Computed values

Within LAK on r²SCAN geometries, a Zn atom (bonded to 4 O; 3.40 Å from the defect) at an O vacancy holding one H (charge -1; as H on metal; the missing O was bonded to 2 In, 1 Ga and 1 Zn; nearest metals In at 2.1 Å, Ga at 2.1 Å, Zn at 2.2 Å, In at 2.3 Å and Zn at 3.3 Å) in InGaZnO4 with an amorphous structure (remark: such values missed their lab check; a learned potential made the glass; it may ionize in a larger cell; metals trap two of the electrons, and in HSE06 such forms are almost never as stable as charge +1) is found to have a QCC C_Q for Zn-67 of -17.8 MHz.